[r²SCAN] Sr3Pd4Si2 (C2/m): mean Bader charge on strontium atoms = 1.35 e, mean Bader charge on palladium atoms = -0.96 e, mean Bader charge on silicon atoms = -0.11 e
[r²SCAN] K2ZnSb(SH)S3 (P-1, triclinic): mean Bader charge on potassium atoms = 0.84 e, mean Bader charge on zinc atoms = 0.93 e, mean Bader charge on antimony atoms = 1.16 e, mean Bader charge on hydrogen atoms = -0.06 e, mean Bader charge on sulfur atoms = -0.93 e
[r²SCAN+rVV10] Ag2InSe3 (Cc, monoclinic): mean Bader charge on silver atoms = 0.35 e, mean Bader charge on indium atoms = 1.12 e, mean Bader charge on selenium atoms = -0.61 e
[r²SCAN] ZnIn12Bi3 (P4/mmm, tetragonal): mean Bader charge on zinc atoms = -0.08 e, mean Bader charge on indium atoms = 0.09 e, mean Bader charge on bismuth atoms = -0.32 e
[r²SCAN] Rb2GeO3 (P21/c, monoclinic): mean Bader charge on rubidium atoms = 0.86 e, mean Bader charge on germanium atoms = 2.38 e, mean Bader charge on oxygen atoms = -1.36 e
[r²SCAN] SrPbCdO2Br2 (Cm): mean Bader charge on strontium atoms = 1.61 e, mean Bader charge on lead atoms = 1.29 e, mean Bader charge on cadmium atoms = 1.15 e, mean Bader charge on oxygen atoms = -1.28 e, mean Bader charge on bromine atoms = -0.74 e
[r²SCAN] BaSrAg (C2/m, monoclinic): mean Bader charge on barium atoms = 0.91 e, mean Bader charge on strontium atoms = 0.73 e, mean Bader charge on silver atoms = -1.65 e
[r²SCAN] Sc6PSe2S3 (C2/m, monoclinic): mean Bader charge on scandium atoms = 1.63 e, mean Bader charge on phosphorus atoms = -2.02 e, mean Bader charge on selenium atoms = -1.44 e, mean Bader charge on sulfur atoms = -1.62 e
[r²SCAN] ZnGa2TeO6 (C2/c, monoclinic): mean Bader charge on zinc atoms = 1.39 e, mean Bader charge on gallium atoms = 1.95 e, mean Bader charge on tellurium atoms = 2.43 e, mean Bader charge on oxygen atoms = -1.29 e
[r²SCAN] Nb6MnSn (Pm-3, cubic): mean Bader charge on niobium atoms = 0.25 e, mean Bader charge on manganese atoms = -0.43 e, mean Bader charge on tin atoms = -1.05 e
[r²SCAN+rVV10] C14H14CoN2O4 (P-1): mean Bader charge on nitrogen atoms = -1.32 e, mean Bader charge on hydrogen atoms = 0.07 e, mean Bader charge on cobalt atoms = 1.42 e, mean Bader charge on carbon atoms = 0.38 e, mean Bader charge on oxygen atoms = -1.27 e
[r²SCAN] CaLa3Zn2 (Pmc21, orthorhombic): mean Bader charge on calcium atoms = 1.18 e, mean Bader charge on lanthanum atoms = 0.84 e, mean Bader charge on zinc atoms = -1.86 e
[r²SCAN+rVV10] BaNiCu (P21/m, monoclinic): mean Bader charge on barium atoms = 0.82 e, mean Bader charge on nickel atoms = -0.42 e, mean Bader charge on copper atoms = -0.39 e
[r²SCAN] Ti2Co2In (Cmmm): mean Bader charge on titanium atoms = 1.30 e, mean Bader charge on cobalt atoms = -1.13 e, mean Bader charge on indium atoms = -0.34 e
[r²SCAN] TlAtO3 (R3m, rhombohedral): mean Bader charge on thallium atoms = 0.78 e, mean Bader charge on astatine atoms = 2.75 e, mean Bader charge on oxygen atoms = -1.18 e
[r²SCAN+rVV10] TlInGeCl6 (P312, trigonal): mean Bader charge on thallium atoms = 0.80 e, mean Bader charge on indium atoms = 1.75 e, mean Bader charge on germanium atoms = 1.19 e, mean Bader charge on chlorine atoms = -0.62 e